Simulation summary

| Crystal | Case | Theory | Site-projected magnetic moment at the solute, μ_solute [μ_B] | Total magnetization change on defect formation [μ_B] |
|---|---|---|---|---|
| face-centered cubic cobalt metal | substitutional tungsten | RPBE | -0.5 | -4.6 |